DFT results

a free-standing (001) film of 3 cation layers cut from polar orthorhombic (Pca21) ZrO2, polar axis c, bare by r²SCAN+rVV10 (remark: not checked against measurements; it may have no barrier to the lower form; only metastable) -> mid-film polar off-centering as a proportion of bulk, measured along the bulk off-centering direction 41 %, size of the in-plane polar shift between the cation and anion sublattices in the middle of the film 0.026 Å, polar cation shift u_⊥ w.r.t. anions (film center, toward the + face) 0.118 Å
6-cation-layer free-standing (0001) slab of hexagonal wurtzite AlN (P63mc), 2×2 cell, adsorbates: OH⁻ (positive face) and H⁺ (negative face), coverage 1 per 33 Å² on each face by r²SCAN+rVV10 (remark: not checked against measurements; it may have no barrier to the lower form; only metastable) -> mid-film polar off-centering as a proportion of bulk, measured along the bulk off-centering direction 59 %, size of the in-plane polar shift between the cation and anion sublattices in the middle of the film 0.001 Å, polar cation shift u_⊥ w.r.t. anions (film center, toward the + face) 0.347 Å